Computed values

Cu1 Ga3 Ir4 Y2 [P-4m2, No. 115] by r2SCAN meta-GGA -> DOS(EF) 0.41 per eV per atom
Au4 Zr1 [Pnma, No. 62] by r2SCAN meta-GGA -> DOS(EF) 0.36 per eV per atom
La1 Rh1 Zn11 [C2/m, No. 12] by r2SCAN meta-GGA -> DOS(EF) 0.31 per eV per atom
Hf1 Ru2 Ta1 [Fm-3m, No. 225] by r2SCAN meta-GGA -> DOS(EF) 0.76 per eV per atom
Y2Pd2Si3 [Cmcm] by r2SCAN meta-GGA -> DOS(EF) 0.42 per eV per atom
Sn1 Ti3 [Pm-3m, No. 221] by r2SCAN meta-GGA -> DOS(EF) 0.84 per eV per atom
CrMnRu2 [Amm2] by r2SCAN meta-GGA -> DOS(EF) 0.67 per eV per atom
Ba4Ge2Bi5 [P2/m] by r2SCAN+rVV10 -> DOS(EF) 0.43 per eV per atom
Sc2V3Ge4 [P21/c] by r2SCAN meta-GGA -> DOS(EF) 0.36 per eV per atom
In1 Pd9 Zr2 [P4/mmm, No. 123] by r2SCAN meta-GGA -> DOS(EF) 0.21 per eV per atom
Co1 Ir3 La2 Si4 [P-4m2, No. 115] by r2SCAN meta-GGA -> DOS(EF) 0.60 per eV per atom
Ag2 Ba1 Bi2 [P21/m, No. 11] by r2SCAN+rVV10 -> DOS(EF) 0.38 per eV per atom